Calculated properties

crystal & space group & functional & result & observed \\
\hline
Ti4N3 & R-3m & r2SCAN & theoretical bandgap 0.00 eV & - \\
herzenbergite (stannous sulfide) & - & r2SCAN & maximum eigenvalue of the hole effective-mass tensor 5.71 mₑ; vertical energy spacing from the valence band edge to the next band below 0.11 eV; minimum energy separation to the next conduction band for states near the CBM 0.65 eV; smallest energy separation to the next band among states near the valence band maximum 0.00 eV; largest effective mass of either carrier type along any direction 5.71 mₑ & hole mass 0.95 m_e (orthorhombic, density-of-states) \\